Within DFT-HSE06, ZrSnPt$_2$Se$_8$ [P1] is found to have a theoretical direct band gap of 1.526 eV.
Within DFT-HSE06, CsGeBiCl$_6$ [P312] (in the unit cell of CsGeBiBr$_6$) is found to have a theoretical direct band gap of 3.865 eV.
Within WC, Pb$_3$Si$_3$N$_8$ [P$\bar{6}$] ((0001) plane strained biaxially by +0.8%) is found to have a theoretical direct band gap of 0.191 eV.
CsInBr$_3$ [R$\bar{3}$] was studied in DFT (LDA), where its theoretical direct band gap equals 1.184 eV.
Within DFT-HSE06, ordered RbO$_4$I$_{0.5}$Br$_{0.5}$ [I$\bar{4}$m2] (under 2.5 GPa pressure) is found to have a theoretical direct band gap of 4.705 eV.
Within r²SCANh, Br [Cmce] (under 4 GPa pressure) is found to have a theoretical direct band gap of 2.622 eV.
Pb$_2$Cd$_2$SnSe$_5$ [P$\bar{1}$] (under 4 GPa pressure) was studied in DFT (LDA), where its theoretical direct band gap equals 0.771 eV.
Within r²SCAN50, AlSeCl [Pmmn] is found to have a theoretical direct band gap of 4.809 eV and a median of the optical transition energies of 10.68 eV.